## cubic AlOs in Pm-3m, at stoichiometry
RPBE + transition-state theory with r2SCAN vibrations results
remark: the same calculation in r2SCAN missed its lab check on diffusion in compounds; uses lower magnetic states in which it wasn't relaxed; a lower path may exist
-d ln D/d(1/kBT) at 300 °C, D being the net-transport (not tracer) diffusivity of Al: 4.85 eV
log10 D_Al (cm²/s) at 100 °C, net transport, not tracer: -63.9
log10 D_Al (cm²/s) at 300 °C, net transport, not tracer: -41.1
log10 D_Al (cm²/s) at 400 °C, net transport, not tracer: -34.8

## 4H-carborundum, chromium substituting for silicon (Cr_{Si}), 4H polytype, charge 0, spin 1, on the quasi-cubic site of Si, about C3v symmetry, nucleus: C with 3 Si at 1.88 Å and 1 Cr at 1.97 Å, 1.97 Å from the atom with the most spin
HSE06 results
carbon-13 contact hyperfine coupling: -23.3 MHz
anisotropic ¹³C HFC A_aniso (A∥ = A_iso + 2A_aniso): -1.10 MHz
Voronoi atomic spin population ρ: -0.057 electrons
Ns↑ − Ns↓ in the atom's PAW sphere: -0.008 electrons
PAW-sphere p spin population of the atom: -0.045 electrons

## the reaction cyclo[C(CH3)(SiCl2)CHCHCHCH]* → cyclo[C(CH3)(SiCl)CHCHCHCH]* + Cl* on Sc/Si-terminated ScSi(010) (axes c < a < b)
harmonic transition-state theory on RPBE//rev-vdW-DF2 results
remark: the program warned about an electronic state; a lower minimum than the products' lies just after the saddle
log10 kb (s⁻¹ per site, unit coverages) at 300 °C: 13.1

## gaseous trimethoxyphosphine (P(OMe)3), O atom (bonded to C and P; one of 3 alike), isolated molecule
r2SCAN on r2SCAN+rVV10 geometries results
ground-state q_Bader(O): -1.33 e
Bader atomic charge q(O) in the core-hole final state, hole charge counted: -0.76 e
CLS_max − CLS_min for O 1s over like atoms (initial state): 0.05 eV

## Be + Hg system (two neutral atoms in free space), lowest-lying state found, unrestricted orbitals
scalar-relativistic r2SCAN results
spin-squared expectation value ⟨S²⟩ at 1 Å: 2.01
spin-squared expectation value ⟨S²⟩ at 1.1 Å: 2.01
spin-squared expectation value ⟨S²⟩ at 1.2 Å: 2.01
spin-squared expectation value ⟨S²⟩ at 1.3 Å: 2.01
spin-squared expectation value ⟨S²⟩ at 1.4 Å: 2.01
spin-squared expectation value ⟨S²⟩ at 1.5 Å: 2.01

## diamond cubic Si in Fd-3m, Ag on Si's site next to interstitial H, net spin 1 μB at charge -1 and 0 μB at charge -2
DD-r2SCAN results
remark: this level is far from its measurements; such barriers missed their lab check, and real ones can be far lower
classical activation energy for electron capture at charge -1, from the CC diagram: 0.02 eV
Eb (Marcus), electron capture, q = -1: 0.02 eV
Marcus barrier height for hole trapping at the defect with charge -2: 2.47 eV

## hydrogenated a-SiCN containing 39 atom % H (Si36N22C28H54 supercell), reaction Si-H + NH3 → Si-NH2 + H2 of one molecule with one Si-H bond, one representative bond, length 1.49 Å, reacting Si center with 2 H and 2 C neighbors, departing H with 1 Si
transition-state theory on r2SCAN+rVV10 results
remark: not checked against measurements; the glass is a bond-switching model; may be several orders of magnitude too high; includes a lasting rearrangement of the glass; no tunnelling or back reaction
log10 per-bond rate (s⁻¹, equilibrated with 1 bar of gas, 25 °C): -24.3

## hydrogenated amorphous silicon carbide (SiC:H) with 42% H (modelled as Si40C44H60), reaction Si-Si + HCl → Si-Cl + H-Si of one molecule with one Si-Si bond, at one 2.4 Å bond picked as typical, with the attacked Si bonded to 1 H, 1 C and 2 Si, and the leaving Si to 3 C and 1 Si at angles of 89°, 111° and 119° to the bond
PBE0-D3(BJ) on r2SCAN+rVV10 geometries results
remark: barely checked against measurements; the glass is a bond-switching model; other bonds change too; probably about 0.2 eV too low, to judge by coupled cluster on molecules; the highest of 2 saddles
energy of the activated complex relative to the free gas and the bare glass: 1.35 eV
Ea (from the molecule's lowest state next to the bond): 1.60 eV

## tetragonal polymorph of HfO2 (P42/nmc) with 6.25% of its cation sites taken by Gd and 6.25% by Ta, stress-free, Hf28Gd2Ta2O64 SQS supercell, one configuration
r2SCAN+rVV10 results
remark: the tetragonal cell is distorted, and is tetragonal only on average
unit-cell volume per cation site: 33.46 Å3

## Sn–O bond cleavage in Sn(OH)3-OSn(OH)3 (a cluster model of SnO2) by F⁻ in aqueous solution, 3 further explicit waters, etchant at 1 mol/L, a second alternative to the lowest path found, a path on which the metal first binds the new group
LC-ωPBE-D3(BJ)/SMD//B3LYP-D4 results
remark: this method missed its lab check; the metal has fewer neighbors than in many solids, so may react far more easily than its film; the metal may hold too few waters; ωB97M-V's barriers on metals are below measured ones; forms with a further bridge, which can be much lower, were left out
Gibbs free energy barrier at 25 °C (largest rise from the reactants or any preceding minimum): 50.6 kJ/mol

## clean β-Ga2O3(010) surface, reaction GaCl3(NH3)2* + 3 H* (on O) → Ga vacancy holding 3 H + GaCl3(NH3)2(g) at a top Ga atom (originally bonded to 3 O), 1.37 nm² surface cell
ωB97M-V//r2SCAN+rVV10 results
remark: not checked against measurements; a state may be metastable; the surface is metastable, as it has a lower form
E_des of the etch product: 3.37 eV

## gaseous NiH(OH)(PF3)3
ωB97X-D3(BJ) results
remark: a species has a lower, rearranged form
total dipole moment: 1.79 D

## hydroxylated m-ZrO2(-111), OH_br density = 4.5 nm⁻² (br = bridging), reaction O-H* + Zr(NMe2)4 → O-Zr(NMe2)3* + HNMe2 (first ligand exchange), 1.33 nm² surface cell
transition-state theory on rev-vdW-DF2//r2SCAN+rVV10 results
remark: r2SCAN+rVV10 missed its lab check on barriers; a higher saddle may lie on the way; a lower path may exist
log10 of the rate constant in s⁻¹ from the adsorbed state at 100 °C: 9.4
log10 of the rate constant in s⁻¹ from the adsorbed state at 200 °C: 10.2
log10 of the rate constant in s⁻¹ from the adsorbed state at 300 °C: 10.7
log10 of the rate constant in s⁻¹ from the adsorbed state at 400 °C: 11.0

## amorphous InGaZnO_x (In/Ga/Zn molar ratio 1/2/1), O atom (bonded to 3 Ga at 1.85 to 2.03 Å), no defects, quench #1
r²SCAN results
remark: such values missed their lab check; a learned potential made the glass
¹⁷O NMR quadrupolar coupling parameter C_Q: 5.09 MHz
ηQ: 0.24

## non-crystalline Al2O3 with 7.2 surface OH groups per square nanometer, reaction [C5H5N]* + MoO2Cl2 → [C5H5N]·MoO2Cl2 at a full inhibitor layer of pyridine (bound by pyridine → pyridine*; 0.9 per nm²), in-plane cell area 1.11 nm², pressure of the gas 10 Pa
transition-state theory on HSE06-D3(BJ)//r2SCAN+rVV10 results
remark: not checked against measurements; one patch of a glass that a learned potential made; the slab has a lower form; with estimated vibrations
log10[k(400 °C)/s⁻¹] for the adsorbed precursor state reacting: 0.1

## water attack on cluster-modeled SiGe (GeF3-SiH3) with Ge-Si bond rupture in aqueous solution, associative mechanism, in pure water, 3 extra water molecules treated explicitly
PBE0-D3(BJ)/SMD//B3LYP-D4 results
remark: this method missed its lab check; the change with temperature is unreliable; ωB97M-V's barriers for Ge and SiGe are far above those from measured etch rates
log10(k_Eyring/s⁻¹) per bond at 80 °C in pure water: -15.2
log10(k_Eyring/s⁻¹) per bond at 160 °C in pure water: -11.5